Computed values

Within r²SCAN, an O atom (bonded to 2 In and 2 Ga; 3.92 Å from the defect) at an O vacancy with one H 3.4 Å away (charge -1; as H on metal; the missing O was bonded to 3 In and 1 Zn; the metals nearest to the vacant site are Ga at 1.6 Å, In at 1.7 Å, In at 2.4 Å, Zn at 3.0 Å and In at 3.6 Å) in amorphous mixed oxide of indium, gallium and zinc in the atomic proportions 2:1:1 (remark: not checked against measurements; a learned potential made the glass; metals trap two of the electrons, and in HSE06 such forms are almost never as stable as charge +1; without the cell's charged background, about 0.2 eV higher per unit of positive charge; with the core hole its sign may differ) is found to have an initial-state contribution to the O 1s binding energy shift from the average over O atoms in the defect-free film of 0.30 eV and an initial-state O 1s core-level binding energy shift relative to the same atom in the defect-free structure of 0.12 eV.